Simulation summary

Sr2YPt4Ge3 (P-4m2)
functional: DFT (r2SCAN)
interband ε2 at 3 eV: 11
interband ε2 at 5 eV: 6.8

Ag3Sc2Se6Sn (C2/m)
functional: DFT (r2SCAN)
interband ε2 at 3 eV: 9.0
interband ε2 at 5 eV: 9.4

CuAuTe (C2/m)
functional: r2SCAN+rVV10
interband ε2 at 0.5 eV: 18
interband ε2 at 0.75 eV: 21
interband ε2 at 1 eV: 17
interband ε2 at 1.25 eV: 15
interband ε2 at 1.5 eV: 14
interband ε2 at 2 eV: 15

Ga2Pd4Sr3 (C2/m)
functional: DFT (r2SCAN)
interband ε2 at 3 eV: 5.8
interband ε2 at 5 eV: 3.9